Crystal, Symmetry, System, Functional, Result
tetragonal As4BeGe2Zn, I-4, -, SevenNet-l3i5+D3(BJ) (machine-learned potential), lowest optical phonon frequency at Γ (imaginary shown as negative) 70.46 cm⁻¹
CdZn2Te3, Cc, -, bond-order (force field), lowest optical phonon frequency at Γ (imaginary shown as negative) 53.12 cm⁻¹
cubic Ag3PS4, P-43m, "+1.5% biaxial strain in the (111) plane, other dimensions held", PBEsol, lowest optical phonon frequency at Γ (imaginary shown as negative) 19.48 cm⁻¹
monoclinic CdPbSe4Sn2, P2/m, -, BEEF-vdW, lowest optical phonon frequency at Γ (imaginary shown as negative) -26.44 cm⁻¹
tetragonal CCl4, I-42m, -, r2SCAN+D3(BJ), lowest optical phonon frequency at Γ (imaginary shown as negative) 46.75 cm⁻¹
tetragonal AsB3N2, I-4m2, +2.25% uniaxial strain along [110], r²SCAN, "lowest optical phonon frequency at Γ (imaginary shown as negative) 272.4 cm⁻¹; lattice thermal conductivity at 300 K, averaged over x, y and z 72.01 W/(m K); κl,avg (300 K, no isotope scattering) 74.58 W/(m K)"
trigonal CdGeO6Te, P312, -, PBEsol, lowest optical phonon frequency at Γ (imaginary shown as negative) 120.8 cm⁻¹; average ε∞ 4.228; isotropically averaged refractive index n(λ → ∞) 2.056; Δn (ne − no) -0.157
Rb4ClBr3, Pm-3m, +1.2% uniaxial strain along [110], PET-MAD-S 1.6+D3(BJ) (machine-learned potential), lowest optical phonon frequency at Γ (imaginary shown as negative) 32.77 cm⁻¹
BaSnSeO6, P312, -, PBEsol, lowest optical phonon frequency at Γ (imaginary shown as negative) 94.66 cm⁻¹; average ε∞ 3.662; isotropically averaged refractive index n(λ → ∞) 1.914; Δn (ne − no) -0.154
monoclinic AuBaNaSeTe, P2, -2.4% uniaxial strain along [010], r²SCAN, lowest optical phonon frequency at Γ (imaginary shown as negative) 36.03 cm⁻¹; average ε∞ 5.404; isotropically averaged refractive index n(λ → ∞) 2.325
orthorhombic Ni5Pt, Cmmm, on the lattice of CoNi5, r²SCAN, lowest optical phonon frequency at Γ (imaginary shown as negative) 160.8 cm⁻¹
trigonal I2Sr2Te, P-3m1, -, HSE06+D3, lowest optical phonon frequency at Γ (imaginary shown as negative) 42.52 cm⁻¹
Mg5CdS2Se2Te2, P1, -, PBEsol, lowest optical phonon frequency at Γ (imaginary shown as negative) 43.33 cm⁻¹; average ε∞ 5.295; isotropically averaged refractive index n(λ → ∞) 2.301
BSi2P, I-42d, -, PET-MAD-S 1.6+D3(BJ) (machine-learned potential), lowest optical phonon frequency at Γ (imaginary shown as negative) 212.4 cm⁻¹
Mg2HgZn5Se8, P3m1, -, PET-OMat-S+D3(BJ) (machine-learned potential), lowest optical phonon frequency at Γ (imaginary shown as negative) 15.72 cm⁻¹
tetragonal CuGeSiZr, P4/nmm, -, HSE06, lowest optical phonon frequency at Γ (imaginary shown as negative) 101.8 cm⁻¹